Simulation summary

O2Zr (No. 137), substitutional Si on the O site by DD-RSH-CAM (remark: this charge state isn't settled) -> minimum Si–Zr interatomic distance in charge state -4 2.42 Å, off-center displacement of Si (charge state -4) 0.70 Å